{"formula": "MgGeAs2 (magnesium germanium arsenide)", "sg": "I-42d, no. 122", "case": "-1.2% isotropic strain within the (100) plane", "xc": "HSE", "calculated VBM–CBM gap [eV]": 1.6}
{"formula": "Ce2N2Cl5", "sg": "Cmmm, no. 65", "xc": "PBEsol+D3(BJ)-ATM", "formation energy from the elements [eV/atom]": -1.0}